Calculations on Ba3CaO4 (Cmmm) with HSE06 hybrid DFT yield a theoretical minimum direct band gap of 3.200 eV.
With r2SCAN meta-GGA, we obtain for BaSrYVO6 (I-4) a theoretical minimum direct band gap of 1.908 eV.